Calculated properties

- K₄(O₂)₆Cl (Im3̄): r²SCAN mean atoms-in-molecules (AIM) basin volume for K 20.9 Å³, mean atoms-in-molecules (AIM) basin volume for Cl 43.1 Å³, mean atoms-in-molecules (AIM) basin volume for O 13.8 Å³
- VCr₂Ni₉ intermetallic (P4/mmm): r²SCAN mean atoms-in-molecules (AIM) basin volume for V 9.0 Å³, mean atoms-in-molecules (AIM) basin volume for Cr 9.8 Å³, mean atoms-in-molecules (AIM) basin volume for Ni 11.5 Å³